CuGe2O5 in P21/m
functional: DFT-r2SCAN
volumetric mass density: 6.19 g cm⁻³
formation energy ΔE_cp relative to the most competing phases: 24 meV/atom
atomisation energy per atom: 4.76 eV per atom

Fe₃AcSrO₇ in P2₁, no. 4
functional: r2SCAN+U
volumetric mass density: 5.42 g cm⁻³
formation energy ΔE_cp relative to the most competing phases: 31 meV/atom

WRe3 in P42/mmc
functional: DFT-r2SCAN
volumetric mass density: 20.33 g cm⁻³
formation energy ΔE_cp relative to the most competing phases: 118 meV/atom
atomisation energy per atom: 7.55 eV per atom
DOS(E_F): 0.69 per eV per atom

ScZn₂F₇ in P1̄, no. 2, no spin
functional: DFT-r2SCAN
volumetric mass density: 4.20 g cm⁻³
atomisation energy per atom: 4.55 eV per atom

SrThN2 in R-3m
functional: DFT-r2SCAN
volumetric mass density: 7.89 g cm⁻³
formation energy ΔE_cp relative to the most competing phases: -177 meV/atom
atomisation energy per atom: 5.86 eV per atom

beta-tellurium dioxide in Pbca, no. 61
functional: r2SCAN+rVV10
volumetric mass density: 5.80 g cm⁻³
atomisation energy per atom: 3.85 eV per atom
experimental value: density = 5.9 g/cm³ (tellurite); TeO2 (P41212): cohesive energy = 3.57 eV per atom (heats of formation)

Al₄CaAs₄S in Pmm2, no. 25
functional: DFT-r2SCAN
volumetric mass density: 3.46 g cm⁻³
formation energy ΔE_cp relative to the most competing phases: 37 meV/atom
atomisation energy per atom: 4.04 eV per atom
DOS(E_F): 0.05 per eV per atom

HfLaSbO₅ in C222₁, no. 20, no spin
functional: r2SCAN+rVV10
volumetric mass density: 7.27 g cm⁻³
atomisation energy per atom: 6.52 eV per atom